Calculated properties

Calculations on the gas-phase abstraction SiH(N(CH3)2)3 + H → Si(N(CH3)2)3 + H2 with PBE0-D3(BJ)//ωB97X-D3(BJ) (remark: the same calculation in ωB97M-V missed its lab check on activation energies; part of the path wasn't followed, so the barrier may be higher) yield an activation enthalpy at 298 K (from separated reactants, doublet path) of -6.5 kJ/mol.
Calculations on the gas-phase reaction AlEtCl2 → AlHCl2 + C2H4 with ωB97M-V//PBE0-D3(BJ) (remark: this method missed its lab check) yield an activation enthalpy at 298 K (one step) of 154.5 kJ/mol, a Gibbs energy of activation at 298 K and 1 bar (one step) of 160 kJ/mol, a Gibbs energy of activation at 500 K and 1 bar (one step) of 163 kJ/mol and a Gibbs energy of activation at 700 K and 1 bar (one step) of 166 kJ/mol.
With PBE0-D3(BJ)//ωB97X-D3(BJ), we obtain for the gas-phase oxidative addition Ir(MeCp) + H2O → IrH(MeCp)(OH) (remark: the same calculation in ωB97M-V missed its lab check on activation energies; strong spin-orbit coupling is left out) an activation enthalpy at 298 K (from separated reactants, singlet path) of -62.0 kJ/mol.
With r2SCAN-D4//PBE0-D3(BJ), we obtain for the gas-phase reaction GaMe2(NHiPr) → GaMe2(NH2) + propene (remark: not checked against measurements) an activation enthalpy at 298 K (one step) of 281.2 kJ/mol.